Calculated properties

PET-OMat-S+D3(BJ) (machine-learned potential) predicts that S$_3$Se$_3$Sn$_2$Ti in R3, rhombohedral (-2% uniaxial strain along [11-20]) has a strain energy per atom of 2.510 meV per atom and an applied uniaxial stress (σ > 0 for tension) of -1.792 GPa.

GAM predicts that Ge$_2$MnNiSr in I$\bar{4}$m2, tetragonal (-1% biaxial strain in the (110) plane) (remark: doubtful) has a strain energy per atom of 1.894 meV per atom and an average in-plane stress (tensile positive) of -1.239 GPa.